Calculated properties

We ran DFT-r2SCAN on La2NiIn8 (space group P4/mmm) and found that its nearest neighbours (Ni–In) is 2.76 Å, its nearest neighbours (In–In) is 2.89 Å and its nearest neighbours (La–In) is 3.32 Å.
We ran DFT-r2SCAN on Cu2Ca (space group P6/mmm) and found that its mean Bader basin volume (Ca) is 14.1 Å³ and its mean Bader basin volume (Cu) is 21.9 Å³.